According to PBEsol, a neutral platinum antisite on the cobalt site (Pt_Co) in Co1 Pt6 Sn1 in P4/mmm (32-atom simulation cell) (remark: doubtful) has a M_tot per cell of 2.744 Bohr magnetons.

At the TASK level, a germanium substitutional on arsenic (Ge_As) (site 1 of 4) in Al4 As4 Cd1 Se1 in R3m (on 1 of 16 sublattice sites) (remark: doubtful: the moment doesn't fit the electron count, so bands are partly filled on this k-mesh) shows a M_tot per cell of 0.789 Bohr magnetons and a largest atomic spin magnetic moment of 0.227 Bohr magnetons.

At the PBEsol level, an indium substitutional on tin (In_Sn) in Ba1 O3 Sn1 in P4/mmm (25% In-doped, under -3% (001) epitaxial strain) (remark: doubtful) shows a M_tot per cell of 0.429 Bohr magnetons and a largest atomic spin magnetic moment of 0.047 Bohr magnetons.

At the r2SCAN level, a neutral Cl interstitial in Cd3AsCl2Br in Pm (28-atom cell) shows a M_tot per cell of 1 Bohr magnetons and a largest atomic spin magnetic moment of 0.257 Bohr magnetons.

According to optPBE-vdW, an oxygen substitutional on fluorine (O_F) (site 2 of 2) in Ag2 F6 Mn1 in C2/m (5.56% O-doped) has a M_tot per cell of 8.001 Bohr magnetons and a largest atomic spin magnetic moment of 2.732 Bohr magnetons.

At the PBEsol level, a neutral phosphorus vacancy (V_P) (site 6 of 6) in Al2 Ga1 In3 P6 in Pm (24-atom simulation cell) (remark: doubtful: two programs disagree under PBEsol) shows a M_tot per cell of 0.395 Bohr magnetons.

According to HSE12s, a neutral chromium vacancy (V_Cr) (site 1 of 2) in Bi1 Cr4 Se8 in R-3m (26-atom simulation cell) has a M_tot per cell of 16.95 Bohr magnetons and a largest atomic spin magnetic moment of 3.223 Bohr magnetons.

At the r2SCAN level, Sb substituting for Te in Sr2TeI2 in P-3m1 (1 in 7) shows a M_tot per cell of 1 Bohr magnetons and a largest atomic spin magnetic moment of 0.520 Bohr magnetons.

At the PBEsol level, Ir substituting for V in Ni3V2O8 in Cmce (1 in 4) shows a M_tot per cell of 9.925 Bohr magnetons and a largest atomic spin magnetic moment of 1.366 Bohr magnetons.

According to rMGGAC, a neutral H interstitial in Mn2O3 in Ia-3 (40-atom cell) has a M_tot per cell of 63 Bohr magnetons and a largest atomic spin magnetic moment of 3.918 Bohr magnetons.

At the BEEF-vdW level, a neutral gallium antisite on the phosphorus site (Ga_P) (site 2 of 5) in ordered GaP₀.₆₂₅As₀.₃₇₅ in R3m (48-atom simulation cell) (remark: doubtful: the moment doesn't fit the electron count, so bands are partly filled on this k-mesh) shows a M_tot per cell of 0.954 Bohr magnetons and a largest atomic spin magnetic moment of 0.137 Bohr magnetons.

At the LDA level, an arsenic substitutional on selenium (As_Se) (site 3 of 3) in ordered GeS₀.₅Se₁.₅ in Cm (5.56% As-doped) shows a M_tot per cell of 1 Bohr magnetons and a largest atomic spin magnetic moment of 0.274 Bohr magnetons.